Simulation summary

DFT (r2SCAN) predicts that rhombohedral Ca3Pt7Au2 (space group R-3m) has a ρλ along the worst axis of 21.8 ×10⁻¹⁶ Ω m².
r²SCAN+rVV10 gives monoclinic Rb2TlAs (space group P21/m) an occupied As 4s band center relative to the valence band maximum of -9.38 eV, a per-atom electron population of the occupied As(4p) states of 4.1 and an occupied As 4p band center relative to the valence band maximum of -1.06 eV.
DFT (r2SCAN) gives tetragonal Sc2CuAg (space group P4/mmm) a modulus of rigidity (G) of 37.8 GPa, an E-modulus of 99.8 GPa, a Poisson's coefficient ν of 0.32, a crystallographic density Dx of 5.89 g/cm^3, a hydrostatic bulk modulus of 92.0 GPa and a universal anisotropy index A^U of 0.52.
r²SCAN shifted to the HSE06 gap predicts that cubic NaSrMnH6 (space group F-43m) has a static index of refraction (electronic only) of 1.81, an electronic dielectric constant of 3.28, a n(589 nm) of 1.85, an Abbe number Vd of 25, a photon energy hν at the 1 per micron onset of direct absorption of 3.26 eV and a calculated offset of the absorption onset above the band gap of 0.55 eV.
DFT (r2SCAN) gives SrIn2Sn6 (space group Cmmm) a DOS at EF of 0.40 per eV per atom.
r²SCAN+rVV10 gives tetragonal MgCdIn2Cl6 (space group P4mm) an average atomic basin volume of magnesium from Bader analysis of 5.4 Å³, an average atomic basin volume of cadmium from Bader analysis of 14.8 Å³, an average atomic basin volume of indium from Bader analysis of 31.6 Å³ and an average atomic basin volume of chlorine from Bader analysis of 29.2 Å³.
DFT (r2SCAN) predicts that LaRuRhP2 (space group I-4m2) has a modulus of rigidity (G) of 54.4 GPa, an E-modulus of 143 GPa, a Poisson's coefficient ν of 0.32, a crystallographic density Dx of 7.51 g/cm^3, a hydrostatic bulk modulus of 121 GPa and a universal anisotropy index A^U of 2.8.
r²SCAN+rVV10 shifted to the HSE06 gap gives monoclinic (NO2)ClO4 (space group C2/c) a static index of refraction (electronic only) of 1.66, an electronic dielectric constant of 2.75, a n(589 nm) of 1.69, a Δn (long-wavelength limit) of 0.309, a Δn at 589 nm of 0.332 and an Abbe number Vd of 30.